First-principles data

When tetragonal SnCs2Cl4 [#139] is calculated with an independent-particle absorption spectrum (r²SCAN+rVV10, shifted to HSE06's gap), the double refraction for 589 nm light is 0.652, the refractive index at a wavelength of 589 nm is 2.32 and the theoretical optical absorption edge minus bandgap is 0.00 eV.

We ran r²SCAN on rhombohedral AlNaS2 [#166] and found that its heat of formation is -1.38 eV/atom.

When ScSBr [Pmmn] is calculated with r²SCAN with independent particles and HSE06's gap, at 589 nm, the Δn at 589 nm (for hν < direct Eg) is 0.218 and the refractive index n at 589 nm (below the direct band gap) is 2.35.

We ran PET-MAD, in a cluster expansion on structures that the potential relaxed and DFT didn't on tetragonal MoNb2Ge [#131] (pair: Mo Nb) and found that its cluster-expansion antisite content at 1000 K based on a machine-learning force field is 66.7 % and its E_ord (MLIP-CE) is -3 meV per atom.

We ran HSE06 on tetragonal BeZn3Te4 [#121] and found that its theoretical band gap is 2.79 eV.

When orthorhombic PtCs2Se2 [#71] is calculated with DD-r²SCANH with spin-orbit coupling, the theoretical band gap is 2.42 eV.

When monoclinic Sn3K2S6 [#12] is calculated with r²SCAN+rVV10 with independent particles and HSE06's gap, at long wavelengths, the Δn(ω→0) in the IPA is 0.489 and the long-wavelength refractive index (IPA) is 2.67.

We ran isotropic Eliashberg theory in PBEsol on hexagonal Ca3NaN [#194] and found that its Tc (isotropic Migdal–Eliashberg) is 0.0 K.